We ran HSE06 ΔSCF on r²SCAN+rVV10 geometries on a C atom (in a molecule with no bond to the surface; bonded to 2 H, C and Si) of intact adsorbed Si(nPr)(OMe)3 on β-Si3N4(0001) surface with 6.0 NH2 and 6.0 NH groups per nm² (surface coverage 0.67 nm⁻²) (remark: not checked against measurements) and found that its core-level C 1s binding-energy shift (relative to C bonded to 2 H, C and Si in gaseous Si(nPr)(OMe)3) is -0.79 eV. When the reaction HCOOH* → HCO* + OH* on Ru(0001) precovered with 1.3 (Cp) per nm² (1.59 nm² cell) is calculated with harmonic transition-state theory on RPBE//rev-vdW-DF2, the log10 k_fwd (s⁻¹) at 200 °C is 7.0, the log10 k_fwd (s⁻¹) at 300 °C is 7.9 and the log10 k_fwd (s⁻¹) at 400 °C is 8.6.